DFT results

- bare GaN(10-10), ordered monolayer of the phosphonic acid C11H25O3P (R-PO(OH)2 → RPO3H* + H*, R = undecyl, H* on a surface anion), 3.04 molecules per nm², 1 per cell: optB88-vdW on rev-vdW-DF2 geometries (remark: this kind of calculation missed its lab check; such changes were mostly too negative; protons moved, so the layer isn't quite the equation's product) work function shift ΔΦ on coating (vacuum-level step, excluding band bending) 0.45 eV
- pristine (101̄0) face of AlN, ordered monolayer of the carboxylic acid C8H8O2 (R-COOH → RCOO* + H*, R = benzyl, H* on a surface anion), 2.59 molecules/nm², 2 per cell: rev-vdW-DF2 (remark: this kind of calculation missed its lab check; such changes were mostly too negative) work function shift ΔΦ on coating (vacuum-level step, excluding band bending) -1.42 eV
- bare (111)-oriented silver surface, ordered monolayer of the alcohol C8H18O (R-OH → RO* + ½ H2, R = octyl), 5.56 molecules/nm², 2 per cell: rev-vdW-DF2 (remark: this kind of calculation missed its lab check; such changes were mostly too negative) work-function modification Δϕ due to the coating -0.78 eV
- pristine (0001) surface of hexagonal La₂O₃, ordered monolayer of the sulfonic acid C6H6O3S (R-SO3H → RSO3* + H*, R = phenyl, H* on a surface anion), 2.99 molecules/nm², 2 per cell: r²SCAN+rVV10 on rev-vdW-DF2 geometries (remark: this kind of calculation missed its lab check; such changes were mostly too negative; includes a rearrangement of the surface) work function shift ΔΦ on coating (vacuum-level step, excluding band bending) -1.66 eV
- bare Cu(100), ordered monolayer of the alcohol C18H38O (R-OH → RO* + ½ H2, R = octadecyl), 4.51 molecules per nm², 2 per cell: BEEF-vdW on rev-vdW-DF2 geometries (remark: this kind of calculation missed its lab check; such changes were mostly too negative) work-function modification Δϕ due to the coating -1.35 eV
- bare tetragonal SrTiO3(001), TiO2-ended, ordered monolayer of the phosphonic acid C18H39O3P (R-PO(OH)2 → RPO3H* + H*, R = octadecyl, H* on a surface anion), 4.95 molecules/nm², 3 per cell: r²SCAN+rVV10 on rev-vdW-DF2 geometries (remark: this kind of calculation missed its lab check; such changes were mostly too negative) work function shift ΔΦ on coating (vacuum-level step, excluding band bending) -0.73 eV
- bare (111)-oriented platinum surface, ordered monolayer of the alkyne C20H38 (R-C≡CH → RCC* + ½ H2, R = octadecyl), 4.28 molecules/nm², 2 per cell: optB88-vdW on rev-vdW-DF2 geometries (remark: this kind of calculation missed its lab check; such changes were mostly too negative; noisy by about 0.05 eV; includes a rearrangement of the surface) work-function modification Δϕ due to the coating -2.11 eV
- bare (111)-oriented rhodium surface, ordered monolayer of the phosphonic acid C8H19O3P (R-PO(OH)2 → RPO3* + H2, R = octyl), 3.22 molecules/nm², 1 per cell: rev-vdW-DF2 (remark: this kind of calculation missed its lab check; such changes were mostly too negative) work-function modification Δϕ due to the coating -0.86 eV